Experiment gives KI (Fm-3m) a C44 of 3.7 GPa (cubic, single crystal, 298 K). We ran AM05 on rock-salt potassium iodide and found that its elastic constant C33 is 22.6 GPa, its elastic constant C44 is 3.8 GPa and its elastic constant C66 is 3.8 GPa.